SiH4 (C2/c), at 8 GPa by r2SCAN0 => calculated band gap 5.94 eV
BaMg3Ge8O20 (Pm) by mBJ => calculated band gap 4.37 eV
Pb4SSe2Te (C2/m) by hybrid DFT (HSE06) => calculated band gap 0.81 eV
Sc2GeTe4 (Fd-3m) by PBE0 => calculated band gap 1.44 eV
In2Te (Fmm2) by hybrid DFT (HSE06) => calculated band gap 0.00 eV
Hg4Se3Te (R3m), +2% biaxial strain in the (0001) plane by hybrid DFT (HSE06) => calculated band gap 0.00 eV
SnZnSi2O6 (R3), with the lattice vectors of SnZnGe2O6 by MS2 => calculated band gap 3.00 eV
CaCdPH (P63mc), +2% biaxial (0001) strain at constant perpendicular cell length by DD-RSH-CAM => calculated band gap 2.06 eV
LuS (P63/mmc) by DFT (r2SCAN) => calculated band gap 0.00 eV
ZnP2 (zinc diphosphide) (R3m), (11-20) biaxial strain, ε = -0.5% by DFT (LDA) => calculated band gap 0.00 eV [observed: unstrained ZnP2 (β): band gap = 1.6 eV (single crystal, direct, forbidden transition, E perpendicular to c, optical absorption)]
Bi3AsS3 (P21/m) by DFT (r2SCAN) => calculated band gap 0.74 eV
Ca2AlNS2 (Cmc21) by hybrid DFT (HSE06) => calculated band gap 4.05 eV
Cs2AuH5 (I4mm), (001) biaxial strain, ε = -1% by HSE03 => calculated band gap 2.10 eV
SnS2O8 (C2/m), at p = 3 GPa by rMGGAC (remark: doubtful: the run may have ended in a false, metastable or unconverged electronic or spin state) => calculated band gap 4.22 eV
MgNa2SiSe4 (I-42m) by CAM-B3LYP => calculated band gap 5.18 eV
Mg3Ga2O6 (R3m) by DFT (r2SCAN) => calculated band gap 3.25 eV
Zr6FeHg5 (Immm) by hybrid DFT (HSE06) => calculated band gap 0.00 eV
Ni2Ge (dinickel germanide) (P-62m) by hybrid DFT (HSE06) (remark: doubtful: it relaxed to a cell whose proportions differ from the given one's by over 8%) => calculated band gap 0.00 eV
Mn5Ga6 (Immm) by HSE03 => calculated band gap 0.00 eV
CoPt3Pd4 (C2/m) by hybrid DFT (HSE06) => calculated band gap 0.00 eV
LuGaCl6 (C2) by HSE06+D3 => calculated band gap 5.07 eV
Al4PAsSb2 (Cm), -1.5% axial strain in the [001] direction by hybrid DFT (HSE06) => calculated band gap 1.49 eV
HfZrVSe6 (R3), with the lattice vectors of HfZrVS6 by MGGAC => calculated band gap 0.00 eV
Cu2BiSbS2Cl4 (Amm2) by DD-r2SCANH => calculated band gap 1.24 eV